DFT results

- 4H-SiC (P63mc), Mo on C's site, 4H polytype, hexagonal (h) C site, charge +2, Mo relaxed off the site, like an interstitial beside a vacancy: r2SCAN distance r(Mo–Si) to the nearest Si (counting atoms neighbouring Mo or its initial position) 2.19 Å, stretching constant k(Mo–Si) for the nearest Si among atoms neighboring Mo or its starting site 20.0 eV/Å², distance r(Mo–C) to the 2 nearest C atoms adjacent to Mo or to its site before relaxation 2.23 Å, Mo–C stretching force constant for the 2 nearest C atoms among the neighbors of Mo and of its initial site 9.8 eV/Å², molybdenum–silicon separation (2nd–3rd closest Si atoms neighbouring Mo or its initial position) 2.32 Å, longitudinal force constant between Mo and each of the 2nd to 3rd nearest Si atoms neighboring it or its starting site 11.8 eV/Å²